Within LDA, a (111)-oriented SrTiO₃/SrHfO₃ perovskite superlattice (3/1 cation-layer stacking, stress-free) (remark: not checked against measurements) is found to have an E_form from 0.75 perovskite-type SrTiO₃ and 0.25 perovskite-type SrHfO₃ of 59.6 meV per formula unit.